{"compound": "C26H20B2F8N8Pd", "space_group": "P-1", "method": "r²SCAN+rVV10", "mean Bader atomic volume of palladium [Å³]": 18.9, "mean Bader atomic volume of boron [Å³]": 1.0, "mean Bader atomic volume of carbon [Å³]": 10.5, "mean Bader atomic volume of nitrogen [Å³]": 11.2, "mean Bader atomic volume of hydrogen [Å³]": 5.7, "mean Bader atomic volume of fluorine [Å³]": 15.6}
{"compound": "Ba1 O8 P2 Zn2", "space_group": "R-3", "method": "r²SCAN", "mean Bader atomic volume of barium [Å³]": 24.2, "mean Bader atomic volume of zinc [Å³]": 8.3, "mean Bader atomic volume of phosphorus [Å³]": 2.8, "mean Bader atomic volume of oxygen [Å³]": 14.0}
{"compound": "Fe1 Ga2 Zr6", "space_group": "P-62m", "method": "r²SCAN", "mean Bader atomic volume of zirconium [Å³]": 18.1, "mean Bader atomic volume of iron [Å³]": 21.2, "mean Bader atomic volume of gallium [Å³]": 24.7}
{"compound": "Nb2 Pt1 S4 Se2", "space_group": "C2/m", "method": "r²SCAN+rVV10", "mean Bader atomic volume of platinum [Å³]": 19.0, "mean Bader atomic volume of niobium [Å³]": 12.1, "mean Bader atomic volume of selenium [Å³]": 25.2, "mean Bader atomic volume of sulfur [Å³]": 22.3}
{"compound": "C16H12I2", "space_group": "R-3m", "method": "r²SCAN+rVV10", "mean Bader atomic volume of carbon [Å³]": 9.0, "mean Bader atomic volume of hydrogen [Å³]": 6.9, "mean Bader atomic volume of iodine [Å³]": 53.0}
{"compound": "Ag1 O1 S1 Sb1", "space_group": "Pbcm", "method": "r²SCAN", "mean Bader atomic volume of silver [Å³]": 18.8, "mean Bader atomic volume of antimony [Å³]": 19.4, "mean Bader atomic volume of oxygen [Å³]": 13.5, "mean Bader atomic volume of sulfur [Å³]": 24.2}
{"compound": "Ca1 K1 O9 P3", "space_group": "Pnma", "method": "r²SCAN", "mean Bader atomic volume of potassium [Å³]": 21.7, "mean Bader atomic volume of calcium [Å³]": 11.9, "mean Bader atomic volume of phosphorus [Å³]": 3.0, "mean Bader atomic volume of oxygen [Å³]": 18.0}
{"compound": "Na2 O6 Sn1 Te1", "space_group": "P-31c", "method": "r²SCAN", "mean Bader atomic volume of sodium [Å³]": 8.8, "mean Bader atomic volume of tin [Å³]": 9.9, "mean Bader atomic volume of tellurium [Å³]": 8.8, "mean Bader atomic volume of oxygen [Å³]": 16.0}
{"compound": "Mg1 S7 Y4", "space_group": "Cm", "method": "r²SCAN", "mean Bader atomic volume of yttrium [Å³]": 14.4, "mean Bader atomic volume of magnesium [Å³]": 5.8, "mean Bader atomic volume of sulfur [Å³]": 28.8}
{"compound": "Mg2CuGa2", "space_group": "C2/m", "method": "r²SCAN", "mean Bader atomic volume of magnesium [Å³]": 6.9, "mean Bader atomic volume of copper [Å³]": 20.4, "mean Bader atomic volume of gallium [Å³]": 26.8}
{"compound": "Eu1 F1 Na1 Nb1 O6 Ti1", "space_group": "Imma", "method": "r²SCAN", "mean Bader atomic volume of sodium [Å³]": 8.1, "mean Bader atomic volume of europium [Å³]": 15.2, "mean Bader atomic volume of titanium [Å³]": 6.8, "mean Bader atomic volume of niobium [Å³]": 8.8, "mean Bader atomic volume of oxygen [Å³]": 13.7, "mean Bader atomic volume of fluorine [Å³]": 14.2}
{"compound": "Ag1 Al2 Cu1 O4", "space_group": "P-6m2", "method": "r²SCAN", "mean Bader atomic volume of silver [Å³]": 16.4, "mean Bader atomic volume of copper [Å³]": 13.3, "mean Bader atomic volume of aluminum [Å³]": 3.2, "mean Bader atomic volume of oxygen [Å³]": 11.9}